Computed values

wurtzite AlN [P63mc], Y on Al's site next to interstitial N, charge -3, atom: Al with 5 N at 1.91 to 2.02 Å, 2.0 Å from the defect | r²SCAN ΔSCF (remark: such values missed their lab check, which had only other elements) | ΔE_B(Al 2p) relative to the perfect crystal: -1.74 eV | initial-state Al 2p binding-energy shift with respect to the pristine crystal: -1.61 eV | final-state contribution to the Al 2p core-level shift relative to the perfect crystal: -0.13 eV
bilayer of a-Al2O3 on top of a-SiO2, Al atom (bonded to 1 H at 1.69 Å and 4 O at 1.82 to 1.92 Å; bonded to the added H; 0.3 Å into the amorphous Al2O3 from the interface) at an O vacancy with added 2 H (charge +2; 1.8 Å into the amorphous Al2O3 from the interface) in a stack | PBEsol ΔSCF on HSE06 geometries (remark: atoms' shifts narrowly missed their lab check; one small model of the interface; includes a wider rearrangement of the stack; the frozen core made Al's shifts 12% off in test molecules) | core-level shift (CLS) of Al 2p from its mean binding energy inside the pristine (defect-free) amorphous Al2O3: 1.50 eV | Al 2p core-level shift in the initial-state approximation, relative to the average for atoms inside the amorphous Al2O3 in the absence of the defect: 1.64 eV | Al 2p binding energy shift arising from final-state effects, relative to the average line inside the amorphous Al2O3 in the absence of the defect: -0.14 eV
Al2O3 on As-terminated In0.5Ga0.5As(001), Al atom (bonded to 5 O at 1.84 to 2.21 Å and 1 As at 2.59 Å; bonded to the added O; 1.3 Å into the amorphous Al2O3 from the interface) at an As dangling bond (backed by one Al, one Ga and one In) with added OH (charge -2; 0.1 Å into the In0.5Ga0.5As from the interface) in a stack | HSE06 ΔSCF (remark: atoms' shifts narrowly missed their lab check; one small model of the interface; the alloy is an ordered stand-in; the passivant doesn't stay bonded at the defect; the defect has rebonded away from its first site; the frozen core made Al's shifts 12% off in test molecules) | core-level shift (CLS) of Al 2p from its mean binding energy inside the pristine (defect-free) amorphous Al2O3: -1.07 eV